Computed values

formula & symmetry & case & method & remark & result \\
\hline
Ti$_2$AlC & P6$_3$/mmc, hexagonal & lanthanum diffusion via vacancies, Al-site substitutional–vacancy pair, vacancy also on the Al site & RPBE on r²SCAN geometries & not checked against measurements & binding energy of the solute–vacancy pair (positive values mean binding) 0.29 eV \\
missing O atom near the interface of noncrystalline SiO$_2$ with the β-Ga$_2$O$_3$(-201) surface & - & site with 3 Ga nearest neighbours, 1.7 Å into β-Ga$_2$O$_3$ from interface 1 & HSE06 & one site in one model & M$_{tot}$ (spin) for charge state +1 1 μ_B; shortest distance between Ga atoms on opposite sides of the vacancy, charge state +1 3.31 Å; largest atomic Hirshfeld spin population, on Ga, charge state +1 0.57 μ_B \\
the aqueous cleavage of the Sn-O bond of Sn(OH)3-OSn(OH)3 (a cluster model of SnO2) by NH2OH (by its O) & - & 3 further explicit waters, etchant at 1 mol/L, a path on which the metal first binds the new group & r²SCAN-D4/SMD//B3LYP-D4 & this method missed its lab check; the change with temperature is unreliable; the metal has fewer neighbors than in many solids, so may react far more easily than its film; the metal may hold too few waters; ωB97M-V's barriers on metals are below measured ones; forms with a further bridge, which can be much lower, were left out & log10 of the per-bond transition state theory rate in s⁻¹ at 80 °C in 1 M etchant 6.9 \\
initially bare Nb(110), after adsorbing 9.8 I per nm² & - & reaction HI(g) → I(surface) + 1/2 H2(g), 0.92 nm² cell & RPBE//r²SCAN+rVV10 & r2SCAN+rVV10 missed its lab check; a rebuilt layer, which a real surface needn't reach & average ΔE of reaction over the coverage range from zero to the present coverage -1.33 eV \\
BaSnO$_3$ & Pm-3m, cubic & cubic perovskite, ideal tensile test along [111], cell free to relax under zero stress in the other components & r2SCAN & past the first instability in r2SCAN & lateral strain in the [1-10] direction at 12.5% elongation -2.3 %; lateral strain in the [1-10] direction at 15% elongation -2.6 %; lateral strain in the [1-10] direction at 17.5% elongation -2.9 %; lateral strain in the [1-10] direction at 20% elongation -3.2 %; lateral strain in the [1-10] direction at 22.5% elongation -3.4 %; lateral strain in the [1-10] direction at 25% elongation -3.6 % \\
amorphous gallium zinc oxide with an atomic Ga:Zn ratio of 1:5 & - & Ga atom (with a share of the trapped electrons; neighbours O at 1.87, 1.87 and 1.89 Å; nearest metal Ga at 2.50 Å; 1.58 Å from the defect) at an O vacancy with one H 2.3 Å away (charge -1; as H on metal; the missing O was bonded to 2 Ga and 1 Zn; the metals nearest to the vacant site are Ga at 1.6 Å, Ga at 1.8 Å, Zn at 2.5 Å, Zn at 2.9 Å and Zn at 3.3 Å) & r²SCAN ΔSCF & not checked against measurements; a learned potential made the glass; metals trap two of the electrons, and in HSE06 such forms are almost never as stable as charge +1; without the cell's charged background, about 0.2 eV higher per unit of positive charge & Ga 2p chemical shift in binding energy, referenced to the average of all Ga sites in the defect-free film -0.54 eV \\
ligand elimination from Ti(N(CH$_3$)$_2$)4* to Ti(N(CH$_3$)$_2$)3* + N(CH$_3$)$_2$* on the I-covered (5.5 per nm²) Si-terminated (111) face of C54-TiSi$_2$ & - & cell cross-section 1.82 nm^2 & RPBE//rev-vdW-DF2 & the barrier may be too high, as the path starts above the reactants' lowest state; the layer rearranges into a higher form than its reference, and a lower one may exist; the reactant is unbound in this method, so this means little & intrinsic activation energy of the surface step, from the adsorbed reactant 0.93 eV \\
bare SnO$_2$(110) in the rutile structure & - & ordered monolayer of the thiol C11H22S (R-SH → RS* + H*, R = undec-10-enyl, H* on a surface anion) & rev-vdW-DF2 & this kind of calculation missed its lab check; sensitive to the slab's thickness & surface coverage that minimizes the energy per molecule (out of 2.33, 3.11 and 4.66) 2.33 molecules/nm² \\
product-side complex on the gas-phase ligand-exchange pathway from In(C$_2$H$_5$)(CH$_3$)$_2$ + Zn(C$_2$H$_5$)$_2$ to In(C$_2$H$_5$)$_2$(CH$_3$) + Zn(C$_2$H$_5$)(CH$_3$) & - & calculated as a singlet & ωB97X-D3(BJ) & - & entropy difference ΔS vs. free reactants (298 K, 1 bar) -192.1 J/(mol K); net charge of the first reactant fragment from Hirshfeld population analysis -0.07 e \\
diamond cubic Si & - & tin–chromium defect pair ($\mathrm{Sn_{Si}}$–$\mathrm{Cr_{i}}$), charge +1, spin 5/2, about C2v symmetry, nucleus: Si with 4 Si at 2.33 to 2.42 Å and 1 Cr at 2.48 Å, 2.48 Å from the atom with the most spin, mean of 2 alike & r²SCAN on HSE06 geometries & the isotropic part lacks core polarization & isotropic hyperfine constant a(²⁹Si) 6.35 MHz; anisotropic ²⁹Si hyperfine constant b (A∥ = a + 2b) 0.87 MHz \\
amorphous InGaZnO_x (In/Ga/Zn molar ratio 2/1/3) & - & O atom (bonded to 1 Ga and 2 Zn; to 1 In, 1 Ga and 2 Zn without the defect; 3.04 Å from the defect) at two interstitial H from a split H2 (charge 0; as one H on metal and a hydroxyl; the metals nearest to either H are Zn at 1.7 Å, Zn at 1.8 Å, Zn at 2.2 Å, In at 2.6 Å and In at 2.8 Å) & HSE06 on r²SCAN geometries & such values missed their lab check; a learned potential made the glass & oxygen-17 quadrupolar coupling C_Q 2.04 MHz \\
coherent, periodic multilayer of rock-salt-type MgO and ZnO with layers parallel to (110) & - & m = 1, n = 1 alternating cation planes, zero-stress cell, space group P4/mmm, pseudocubic axes with a ≤ b, one domain, 0 K, fixed strain & LDA & not checked against measurements; r2SCAN+rVV10 misses the rise in permittivity seen in real (Be,Mg)O films & average static dielectric constant 15.2; zero-frequency relative permittivity along the layer normal 15.4; static dielectric constant along a 15.4; b-axis static dielectric constant 15.4; static dielectric tensor component ε$_{cc}$ 14.8 \\